Simulation summary

tetragonal SrTiO3(001) (SrO termination), hydroxylated: 3.3 nm⁻² OH bridging two Sr, 3.3 nm⁻² lattice OH, etch step *Ti + *OH + HF(g) + HF(g) → *Ti-F + HF(g) + H2O(g) (HF turning OH into H2O, with a second HF as the proton's relay, with its F going to Ti), surface area of 1.21 nm² per cell by RPBE//r²SCAN+rVV10 (remark: not checked against measurements; the surface is metastable, as it has a lower form) → net reaction energy including product desorption, relative to the separated reactants -0.55 eV
amorphous indium gallium zinc oxide with an atomic ratio of In:Ga:Zn = 1:4:1, Zn atom (neighbours O at 1.91, 2.18, 2.34 and 2.38 Å; H at 1.72 Å; nearest metal Ga at 2.97 Å; 1.72 Å from the defect) at an O vacancy holding one H (charge -1; as H on metal; the missing O was bonded to 1 In, 1 Ga and 1 Zn; nearest metals Zn at 2.2 Å, Ga at 2.2 Å, In at 2.5 Å, Ga at 2.8 Å and Zn at 3.1 Å) by r2SCAN meta-GGA (remark: such values missed their lab check; a learned potential made the glass; it may ionize in a larger cell; metals trap two of the electrons, and in HSE06 such forms are almost never as stable as charge +1) → C_Q(⁶⁷Zn) -35.4 MHz, asymmetry ηQ of the quadrupole coupling tensor 0.85
amorphous indium gallium zinc oxide with an atomic ratio of In:Ga:Zn = 3:1:1, O atom (bonded to 2 In, 1 Ga and 1 Zn at 1.99 to 2.34 Å), non-defective cell, melt-quench realization 5 by LAK on r²SCAN geometries (remark: such values missed their lab check; a learned potential made the glass) → ¹⁷O quadrupolar coupling constant C_Q -1.99 MHz
Re adatom on Ag(111) by r²SCAN+rVV10 → nearest-neighbour distance to Ag at the preferred adsorption site 2.71 Å, adsorption height at the most stable site, measured from the clean surface's topmost atom 2.07 Å, Bader charge in the ground-state adsorption site 0.22 e, absolute value of the Hirshfeld-projected spin moment on the adatom, most stable site 4.44 Bohr magnetons, energy of the hcp hollow relative to the fcc hollow 0.016 eV
alpha-GaN, Mn–B defect pair (Mn_Ga–B_Ga), charge 0, C1 symmetry, atom: the defect's B, with 4 N as neighbours by r2SCAN meta-GGA → Einstein frequency along the stiffest axis (all other atoms fixed) 659 1/cm, ν̃_E (intermediate-stiffness axis, all other atoms fixed) 619 1/cm, lowest vibrational wavenumber from the single-atom partial Hessian (all other atoms frozen) 603 1/cm
amorphous In-Ga-Zn oxide (In:Ga:Zn = 2:1:1), mean spectrum of 8 random O atoms, defect-free, quenched sample 7, 1 eV broadening, energy scale calibrated to ZnO's measured peak by r²SCAN with half a core hole (remark: not checked against measurements; a learned potential made the glass) → O K-edge peak absorption cross section (single peak) 0.98 Mb
zinc-blende GaAs [F-43m], Ga on As's site next to Si on As's site, charge +1, spin 1, about Cs symmetry, nucleus: As with 4 Ga at 2.42 to 2.47 Å, 4.03 Å from the atom with the most spin, mean of 2 alike by PBEsol on HSE06 geometries (remark: the ground state is unsure; a mean over unlike nuclei or directions; not a gapped ground state in this method; the isotropic part lacks core polarization; in a test radical the isotropic part was over 25% off the all-electron value) → Fermi contact hyperfine constant of ⁷⁵As 9.03 MHz, ⁷⁵As anisotropic HFCC (A∥ − A_iso)/2 9.67 MHz
bare Cu(111), Co atom (bonded to 4 C, and to 3 Cu of the surface; one of 2 alike) of intact adsorbed dicobalt hexacarbonyl tert-butylacetylene, coverage 0.67 per nm² by PBEsol ΔSCF on r²SCAN+rVV10 geometries (remark: its lab check passed, but had no case like this; partly dissociated, with a bond stretched by over 18%; its calibration, in a metal, may not carry over; less sure for a transition metal in a compound) → Co 2p3/2 BE (vs. EF, one-point calibration to experiment) 779.42 eV
α-Al2O3 [R-3c], Ca on Al's site next to Cl on O's site, charge +1, spin 1/2, about C1 symmetry, nucleus: Al with 6 O at 1.85 to 1.97 Å, 1.87 Å from the atom with the most spin by DD-PBE0 on HSE06 geometries (remark: the sign means little, as η is near 1) → quadrupole coupling constant CQ(²⁷Al) -1.23 MHz
TiO2(001) (anatase, hydroxylated, terminal OH at 4.7 nm⁻²), Ta atom (in C8H24N4Ta; bonded to 4 N, and to O of the surface) of the adsorbed product of the step O-H* + Ta(NMe2)5 → O-Ta(NMe2)4* + HNMe2, adsorbed at an areal density of 0.78/nm² by HSE06 ΔSCF on r²SCAN+rVV10 geometries (remark: not checked against measurements; the real surface's full reconstruction is left out; the product may have lower forms; less sure for a transition metal in a compound) → Ta 4f7/2 XPS shift relative to Ta bonded to 5 N in pentakis(dimethylamido)tantalum vapor 1.08 eV
I:CdSe in the wurtzite (P6₃mc) phase at [I] = 1.1×10²¹ cm⁻³ (6.25% of the Se sites), ordered neutral dopants, r2SCAN+rVV10 lattice parameters of the pristine host, spin-orbit coupling neglected by TASK on r²SCAN geometries (remark: the same calculation in HSE06 missed its lab check) → calculated shift in band-gap energy when the undoped host is given as many electrons, balanced by a uniform positive background charge -0.087 eV, absorption-edge upshift ΔE (undoped host + jellium, same electron concentration n) 1.340 eV, m*_opt (undoped host + jellium, same electron concentration) 0.468 m_0, unscreened plasma energy Ep of the undoped host with an equal conduction-electron density on a uniform positive background 1.80 eV
XeF2 on the (111) face of fluorinated bixbyite Y2O3 with 3.1 bridging F/nm², coverage 0.52 per nm², reacted: split into Xe (on Y) and 2 × F (on Y), 2 Xe-F bonds opened by r²SCAN+rVV10 (remark: not checked against measurements; other products may be lower) → reactive adsorption energy E_ads vs. gas-phase adsorbate (more negative = stronger binding) -3.62 eV
[Ru(C2H7NO)2(H2O)2]³⁺(aq) ⇌ [Ru(C2H6NO)(C2H7NO)(H2O)2]²⁺(aq) + H⁺(aq), ligand, in any protonation state: ethanolamine by PBE0-D3(BJ)/SMD//B3LYP-D4 with no outer waters and a literature proton hydration energy (remark: the same calculation in ωB97M-V/SMD missed its lab check; the method's mean absolute error on like measurements is 4.1 log units) → acid dissociation exponent at 25 °C -4.6
gaseous MnCp(CO)(N2)⁺, sextet, cation of: carbonyl(cyclopentadienyl)(dinitrogen)manganese by ωB97X-D3(BJ) (remark: a ground state's spin is unsure) → Mn Hirshfeld charge 0.47 e, Hirshfeld charge of the cyclopentadienyl ligand 0.10 e, net Hirshfeld charge on coordinated CO 0.26 e, Hirshfeld charge on the dinitrogen ligand 0.16 e, Hirshfeld Nα − Nβ for the Mn atom 4.52, Hirshfeld spin population ρs(Cp) 0.32
non-crystalline LaAlO3, reaction Al-O + CH3OH → Al-OCH3 + H-O of one molecule with one Al-O bond, at a representative 1.75 Å Al–O bond, attacked Al coordinated by 4 O, leaving O by 2 Al and 2 La at 85°, 121° and 126° to the bond by r²SCAN on r²SCAN+rVV10 geometries (remark: barely checked against measurements; a learned potential made the glass; other bonds change too; probably about 0.2 eV too low, to judge by coupled cluster on molecules; the search is unsure in glasses with a metal; includes the molecule's move from another atom, where it may react more easily; the attacked bond doesn't fully break; a higher saddle may lie on the way) → barrier height from the molecule's lowest-energy configuration adjacent to the bond 0.68 eV
monoclinic-phase HfO2(-111) without adsorbates, one impact of a neutral 25 eV C atom, normal impact, in-plane distance from the aim point 0.80 Å for O (depth 1.2 Å) and 1.59 Å for Hf (depth 1.2 Å), sample at 0 K, depths referenced to the topmost host atom, negative outward by r²SCAN molecular dynamics (remark: the total energy wasn't well conserved; one trajectory, not a mean) → slab kinetic energy at 17.5 fs 2.53 eV, slab kinetic energy at 20.3 fs 8.20 eV, slab kinetic energy at 38.9 fs 10.85 eV, slab kinetic energy at 73 fs 7.24 eV, slab kinetic energy at 109 fs 9.80 eV, slab kinetic energy at 203.5 fs 11.28 eV
the aqueous conversion of [VO(C3H3O4)(C3H4O4)(OH)]⁺ (distorted octahedral, singlet, ligand bound by 4 carboxyl O, protonated at carboxyl O ×3) to [VO(C3H3O4)(C3H4O4)(OH)(H2O)]⁺ (octahedral, singlet, ligand bound by 3 carboxyl O, protonated at carboxyl O ×3), balanced by liquid water; ligand, in any protonation state: malonate by PBE0-D3(BJ)/SMD//B3LYP-D4 with no outer waters (remark: not checked against measurements) → standard Gibbs energy change at 25 °C 17.7 kJ mol⁻¹
a-GaZnO (Ga:Zn = 1:5), Zn atom (bonded to 4 O at 1.91 to 2.03 Å), non-defective cell, melt-quench realization 7 by r²SCAN with semicore states (remark: such values missed their lab check; a learned potential made the glass) → C_Q(⁶⁷Zn) -18.0 MHz
acac loss from adsorbed SiCl2OC(CH3)(CHC(CH3)(O)), giving acac* + SiCl2*, on Co/Si-terminated CoSi2(110), acac: acetylacetonate by optB88-vdW//rev-vdW-DF2 (remark: the same calculation in rev-vdW-DF2 missed its lab check) → forward barrier Ea,fwd, referenced to the adsorbed reactant 0.46 eV
GaS monolayer on a polar CuBiP2S6 monolayer, √3×√3 on 1×1 cells, rotated by 30°, the polar layer strained to fit by r²SCAN+rVV10 (remark: not checked against measurements) → CuBiP2S6 layer strain (biaxial) -0.89 %, absolute electrostatic potential step across an isolated CuBiP2S6 layer on this lattice 0.279 V, GaS layer strain (biaxial) 0.00 %
zinc blende Al0.67Sc0.33N co-doped with 4.17% Ca and 4.17% Hf on the cation sites, σ = 0, single SQS configuration, Al28Sc16Hf2Ca2N48 by r²SCAN+rVV10 (remark: the same calculation in HSE06 missed its lab check) → calculated band gap Eg (counting any defect levels) 2.74 eV
aqueous [La(C2H3O2)2(H2O)5]⁺, capped square antiprismatic, singlet, ligand bound by 4 carboxyl O; ligand, in any protonation state: acetate by ωB97M-V/SMD//B3LYP-D4 with 12 explicit outer waters → total intrinsic atomic orbital (IAO) charge on the outer waters 0.20 e
aqueous-phase scission of the silicon–germanium bond in SiF3-Ge(SiH3)3 (a molecular model for SiGe) by the OH⁻ ion, 1 M etchant, 3 more waters treated explicitly, associative channel, distinct from the lowest-lying path found by LC-ωPBE-D3(BJ)/SMD//B3LYP-D4 (remark: this method missed its lab check; rough, as a constrained structure stands in for a saddle; ωB97M-V's barriers for Ge and SiGe are far above those from measured etch rates) → Gibbs free energy barrier at 25 °C (largest rise from the reactants or any preceding minimum) 46.1 kJ mol⁻¹
amorphous indium gallium zinc oxide with an atomic ratio of In:Ga:Zn = 4:1:1, O atom (neighbours Zn at 1.97 Å (which has 4 O), In at 2.10 Å (5 O), In at 2.10 Å (5 O), In at 2.38 Å (4 O); 2.32 Å from the defect) at an O vacancy holding two H (charge 0; as two H on metals; the missing O was bonded to 3 In; nearest metals In at 2.1 Å, In at 2.2 Å, In at 2.2 Å, In at 3.0 Å and In at 3.4 Å) by HSE06 on r²SCAN geometries (remark: such values missed their lab check; a learned potential made the glass) → ¹⁷O quadrupolar coupling constant C_Q 3.37 MHz, asymmetry ηQ of the quadrupole coupling tensor 0.66